DFT results

Calculations on Cu1 Ga1 Ge1 Te4 (I$\bar{4}$) with r2SCAN and r2SCAN+rVV10 yield a highest infrared-active longitudinal optical mode frequency of 232 cm^-1.
With r2SCAN and HSE06, we obtain for Ca2 Mo1 O6 Sn1 (P2$_1$/c) a highest infrared-active longitudinal optical mode frequency of 741 cm^-1.
With r2SCAN+U and HSE06, we obtain for langasite-type Ba$_3$Co$_3$(TeO$_6$)(PO$_4$)$_2$ a highest infrared-active longitudinal optical mode frequency of 1097 cm^-1.
With r²SCAN, we obtain for K1 P2 S6 Sm1 (P2$_1$) a highest infrared-active longitudinal optical mode frequency of 674 cm^-1.
With r2SCAN and r2SCAN+rVV10, we obtain for O3 Pd1 Te1 (P2$_1$/m) a highest infrared-active longitudinal optical mode frequency of 728 cm^-1.
Calculations on F8 Ge3 (P2$_1$/c) with r2SCAN and r2SCAN+rVV10 yield a highest infrared-active longitudinal optical mode frequency of 680 cm^-1.
Calculations on Ba2 H3 I1 (P$\bar{3}$m1) with r²SCAN yield a highest infrared-active longitudinal optical mode frequency of 949 cm^-1.
Calculations on Bi1 Cs3 (Fm$\bar{3}$m) with r2SCAN and r2SCAN+rVV10 yield a highest infrared-active longitudinal optical mode frequency of 74 cm^-1.